DFT results

| crystal | space group | case | theory | γ$_{surf}$ [J/m^2] |
|---|---|---|---|---|
| Pb$_3$SeTe$_2$(001) | Immm, no. 71 | 6.7 Å thick | LAK | 0.46 |
| NpOSe(100) | P4/nmm, no. 129 | 3.8 Å thick | PBEsol+SOC | 0.60 |